When SrBr$_2$O$_4$ in Fddd (gap: HSE06, wavelength: 589, thickness: 500) is calculated with r2SCAN with independent particles and HSE06's gap, at long wavelengths, the static refractive index in the independent-particle approximation is 1.92 and the zero-frequency birefringence at the independent-particle level is 0.453. We ran r2SCAN+rVV10 on K2TiH6 in P-62m and found that its atomic volume is 11.2 A^3/atom. When W$_2$AlGaO$_8$ in Cm is calculated with r2SCAN, the E$_{hull}$ (compound itself excluded from the hull) is 1 meV atom⁻¹. When Os2TiAl in Fm-3m is calculated with PBEsol, the ρ$_{el}$-ph (T = 300 K, lowest-resistivity direction) is 16.11 μΩ·cm, the maximum-to-minimum directional resistivity ratio is 1.00, the resistivity due to phonon scattering at 77 K, calculated with Ziman's formula is 2.32 μΩ·cm, the temperature coefficient of the phonon-limited resistivity at 300 K is 0.37 % per K, the Drude relaxation time at 300 K is 12.9 fs and the ħω_p (PBEsol) is 4.85 eV. When SnZr$_7$ in P$\bar{6}$m2 is calculated with r2SCAN, the formation energy is -0.15 eV atom⁻¹. When Ga$_8$Au in I4/mmm (wavelength: 633, thickness: 10) is calculated with PBEsol, the minimum principal-axis plasma energy ħω_p,min is 8.99 eV, the reflectance at 633 nm is 90 %, the plasmonic FOM (−Re ε/Im ε) at 633 nm is 2.33, the CIELAB lightness is 96, the colour coordinate a* is 0.00 and the b* color value (+ yellow, − blue) is 0.00. We ran r2SCAN on Nb$_2$NaCS$_2$ in P$\bar{3}$m1 and found that its mass density is 5.05 g cm⁻³, its E$_{hull}$ (compound itself excluded from the hull) is 19 meV atom⁻¹, its cohesion energy is 5.73 eV atom⁻¹ and its electronic DOS g(E$_F$) is 0.22 per eV per atom. We ran r2SCAN on BaAl4 in I4/mmm and found that its mass density is 3.45 g cm⁻³, its E$_{hull}$ (compound itself excluded from the hull) is -106 meV atom⁻¹, its cohesion energy is 3.56 eV atom⁻¹ and its electronic DOS g(E$_F$) is 0.23 per eV per atom. Experimentally, it has a density of 3.54 g/cm³ (X-ray density). We ran r2SCAN+rVV10 on CuPt$_2$Fe$_3$ in Cmmm and found that its net magnetization is 1.68 μB per atom. When CaTl3F in P4/nmm is calculated with r2SCAN+rVV10, the current spin polarization (I$_{maj}$ − I$_{min}$)/(I$_{maj}$ + I$_{min}$) is 0.0 %, the √⟨v_F²⟩ is 7.21 10⁵ m/s, the smallest principal plasma frequency is 0.83 eV, the product of bulk resistivity and electron mean free path is 19.8 10⁻¹⁶ Ω m², the resistivity × electron MFP, best axis is 13.5 10⁻¹⁶ Ω m² and the resistivity–mean free path product along the least favorable axis is 288.8 10⁻¹⁶ Ω m². We ran r2SCAN+rVV10 on Hg$_2$GeSe$_4$ in Pmn2$_1$ and found that its mass density is 6.90 g cm⁻³ and its cohesion energy is 2.61 eV atom⁻¹. In the lab, Hg2GeSe4 (low-temperature tetragonal, I-4) shows a density of 7.223 g/cm³ (298 K, calculated from lattice parameters, X-ray). We ran HSE06 with spin-orbit coupling on Ga$_9$Sb$_7$H$_2$Te$_2$ in Amm2 and found that its valence-band-edge valley splitting calculated with HSE06 is 0.000 meV and its difference between the minimum direct gap and the fundamental gap (HSE06+SOC) is 0.16 eV. When ordered Hf$_{0.8}$Ti$_{0.2}$N in R$\bar{3}$m is calculated with r2SCAN+rVV10, the mass density is 12.42 g cm⁻³, the E$_{hull}$ (compound itself excluded from the hull) is 44 meV atom⁻¹, the cohesion energy is 7.53 eV atom⁻¹ and the electronic DOS g(E$_F$) is 0.33 per eV per atom. When Zr4CN3 in R-3m is calculated with linear response in PBEsol, the EPC constant λ is 0.58. We ran r2SCAN on Ba4HgGa in P4/mmm and found that its logarithmic average phonon frequency ω$_{log}$ in r2SCAN is 7.3 meV and its electron–phonon coupling constant times mean square phonon energy in r2SCAN is 24 meV². We ran r2SCAN+rVV10 on LaRuH4 in Cmcm and found that its ω$_p$,max is 5.38 eV and its ratio of the largest to the intermediate principal plasma frequency is 3.6. When Al$_2$RaS$_4$ in I422 (temperature: 300) is calculated with Boltzmann equation in r2SCAN, the average κ$_L$ at 300 K (BTE, r2SCAN) is 4.57 W/m-K, the lattice thermal conductivity along the least conductive direction at 300 K (r2SCAN) is 1.94 W/m-K, the κ$_L$,max/κ$_L$,min (r2SCAN, 300 K) is 5.1, the mean phonon Γ/ω (r2SCAN, 300 K) is 1.8 % and the coherence fraction κ$_C$/(κ$_P$ + κ$_C$) at 300 K from r2SCAN BTE calculations is 2 %. We ran r2SCAN+rVV10 on Sn$_2$CdMgP$_4$ in I$\bar{4}$ and found that its mass density is 4.14 g cm⁻³, its E$_{hull}$ (compound itself excluded from the hull) is -1 meV atom⁻¹ and its cohesion energy is 3.32 eV atom⁻¹. When BeRbCs$_2$I$_5$ in I4/mcm is calculated with r2SCAN+rVV10, the net magnetization is 0.00 μB per atom. We ran HSE06 on inverse perovskite strontium lithium hydride and found that its calculated VBM–CBM gap is 2.77 eV. When GaIn$_2$Cu$_3$ in P6/mmm is calculated with PBEsol, the atomic volume is 17.1 A^3/atom. When TlRbC$_4$O$_4$ in Cm is calculated with r2SCAN, the atomic volume is 16.4 A^3/atom. We ran Slack's formula on r2SCAN+rVV10's elastic constants on Zn3InGaS5 in R3m and found that its κ$_{lat}$ at 300 K from Slack's equation is 1.9 W/m-K. We ran r2SCAN+rVV10 on K2TeSe2 in Immm and found that its net magnetization is 0.00 μB per atom.